Simulation summary

Within RPBE on rescaled rev-vdW-DF2 geometries, one palladium atom incorporated on the nickel sublattice of NiAl at 1.4 Å below the aluminum-terminated (100) face (remark: the same calculation in rev-vdW-DF2 missed its lab check on pure metals) is found to have a ΔE_seg (this site minus the equivalent site at 4.3 Å depth) of -0.02 eV.
Within rev-vdW-DF2, Si/Ti-terminated Ti₅Si₃(0001) with one Si atom 2.6 Å below the surface replaced by W (remark: this method missed its lab check on pure metals; reference state: run without spin, though it may be magnetic) is found to have a ΔE_seg (this site minus the equivalent site at 5.1 Å depth) of -0.35 eV.
Within RPBE on r2SCAN geometries, N interstitial at the (112) coherent twin boundary in Nb (Im3̄m, No. 229) (after sliding sideways from the ideal structure) (remark: not checked against measurements; may be too low, as whole planes slid; may not be converged with the cell's size) is found to have a ΔE_seg, most favourable site in the fault, negative values favouring segregation of 0.089 eV.
Within r2SCAN (VASP), O on Ge's site at the I3 (T2) stacking fault on (0001) in Ge (P63/mmc) (charge 0) (remark: not checked against measurements) is found to have an E_seg at the site nearest the fault plane, negative for binding of 0.081 eV, an E_seg at the most stable site near the fault, negative for binding of 0.057 eV and a change in fault energy per 1% of sites, estimated for a dilute random solid solution of 8.4 mJ/m².
Within DFT (r2SCAN), Re replacing Hf at the I2 fault, (0001) plane, in Hf (P6₃/mmc, No. 194) (remark: not checked against measurements; a lower structure may be missing) is found to have an E_seg at the site nearest the fault plane, negative for binding of -0.002 eV and an E_seg at the most stable site near the fault, negative for binding of -0.175 eV.
V substituting for W at the unstable stacking fault for 1/2[111̄] slip on (112) in W (Im3̄m, No. 229) was studied in RPBE on r2SCAN geometries (remark: not checked against measurements), where its E_seg at the site nearest the fault plane, negative for binding equals 0.069 eV.
TiN(100) with one Ti at 2.2 Å depth replaced by Ta was studied in RPBE on rescaled rev-vdW-DF2 geometries (remark: the same calculation in rev-vdW-DF2 missed its lab check on pure metals; reference state: run without spin, though it may be magnetic), where its ΔE_seg (this site minus the equivalent site at 4.2 Å depth) equals 0.08 eV.
Sc-terminated ScSi(010) with one Sc atom in the surface plane replaced by Ga (axes c < a < b) was studied in BEEF-vdW on rescaled rev-vdW-DF2 geometries (remark: the same calculation in rev-vdW-DF2 missed its lab check on pure metals; run without spin, though it may be magnetic; reference state: run without spin, though it may be magnetic), where its ΔE_seg (this site minus the equivalent site at 4.8 Å depth) equals -1.06 eV.
O replacing As at the coherent twin interface with (111) twin plane in BAs (F4̄3m, No. 216) (a rotation twin, charge +1) was studied in r2SCAN (VASP) (remark: not checked against measurements; uncertain by about 0.005 eV from the potential step across the fault), where its dopant segregation energy at the site closest to the fault plane, taken from the side of the polar fault with the lower dopant energy, negative values meaning segregation is favored equals -0.005 eV.
Ni/Si-terminated NiSi(111) with one Ni atom 0.3 Å below the surface replaced by Sc (axes b < a < c, Sc relaxes off the site) was studied in BEEF-vdW on rescaled rev-vdW-DF2 geometries (remark: the same calculation in rev-vdW-DF2 missed its lab check on pure metals; a host atom moved far off its site; reference state: metastable, as a structure with a displaced host atom lies lower), where its ΔE_seg (this site minus the equivalent site at 4.0 Å depth) equals -1.97 eV.
Ta replacing Re at the I2 fault, (0001) plane, in Re (P6₃/mmc, No. 194) was studied in PBEsol on r2SCAN geometries (remark: not checked against measurements), where its E_seg at the site nearest the fault plane, negative for binding equals -0.434 eV.